Computed values

According to r²SCAN, RuO(AsO4) (space group P4/n, #85) has a ΔEf of -1.09 eV atom⁻¹.
At the r²SCAN level, BiMg2O2(PO4) (space group Cmcm, #63) shows a ΔEf of -2.50 eV atom⁻¹.
According to r²SCAN, La2MnAs2S (space group Pmmn) has a ΔEf of -1.62 eV atom⁻¹.
According to r²SCAN, BaTiS3 (space group P63mc) has a ΔEf of -1.94 eV atom⁻¹.
According to r2SCAN+rVV10, B9O13Cl (space group C2, #5) has a ΔEf of -2.49 eV atom⁻¹.
At the r2SCAN+rVV10 level, Bi (space group I4/mcm) shows a ΔEf of 0.11 eV atom⁻¹.
According to PBE0, lithium fluoroborate (space group I-4, #82) has a ΔEf of -3.13 eV atom⁻¹. As measured, LiBF4 (P3121) has a formation enthalpy of -1876 kJ/mol, or -3.241 eV/atom (298 K).
According to GGA-PBEsol, NaSr2RhO6 (space group P21/c) has a ΔEf of -1.67 eV atom⁻¹.
According to r²SCAN, intermetallic MgMn2Ni4Sn (space group P4/mmm, #123) has a ΔEf of -0.21 eV atom⁻¹.
At the r2SCAN+U+rVV10 level, the potassium nickel manganese oxide K3NiMn2O6 (space group C2/m, #12) shows a ΔEf of -1.70 eV atom⁻¹.
According to r²SCAN, the vanadium carbide V4C3 (space group Pm-3m, #221) has a ΔEf of -0.43 eV atom⁻¹.
At the r²SCAN level, intermetallic VAl (space group Cmmm, #65) shows a ΔEf of -0.31 eV atom⁻¹.